Simulation summary

Formula, Space group, Case, Theory, Density of states within about 0.4 eV of the Fermi energy [states/eV per atom]
Mg6CuSb, Amm2, "neutral Cu-on-Sb antisite, 32-atom cell", DFT (r2SCAN), 0.339